formula  symmetry  system  theory  remark  low-frequency dielectric constant  measured
calcium sulfide (CaS)  P63/mmc, No. 194  -  revPBE+D3(BJ)  -  7.5  CaS (Fm-3m): static permittivity = 9.3
cadmium zinc selenide (CdZnSe2)  P-4m2, No. 115  -  DFT (PBE)  doubtful  11.8  -
hexagonal InGaO3  P63/mmc  -  DFT (PBEsol)  -  12.6  -
hafnium zirconium oxide (HfZrO4)  P-4m2, No. 115  -  DFT (PBE)  -  137.7  Hf0.5Zr0.5O2 (alloy, Pca21): static permittivity = 36 (10 nm film, 1 kHz, zero bias, oxygen-rich (10 s ozone dose), ferroelectric, small-signal capacitance)
RuOS  Pmn21  -  DFT (PBEsol)  -  18.8  -
Al2 As1 Sb1  Pmn21, No. 31  -  DFT (PBEsol)  doubtful  12.9  -
rhombohedral BaTiO3  R3m, No. 160  -  r2SCAN meta-GGA  -  38.7  static permittivity = 500 (trigonal, 173 to 203 K, approximate, below 1e8 Hz)
Na3AgS2  Ibam  +1% biaxial strain in the (001) plane  DFT (PBEsol)  -  7.1  -
K2ClBr  R-3m  -3% biaxial strain in the (0001) plane, other dimensions held  DFT (PBEsol)  -  4.7  -
scandium indium nitride (ScInN2)  P4/mmm, No. 123  -  DFT (PBEsol)  doubtful  61.0  -
S3 Se5 Sn4  Cm, No. 8  +1.5% uniaxial strain parallel to [001]  PBE+D3(BJ)  doubtful  18.5  -
intermetallic NbCoSn  F-43m, No. 216  (001) in-plane biaxial strain of +1.5%, no out-of-plane cell relaxation  DFT (PBEsol)  doubtful  37.2  -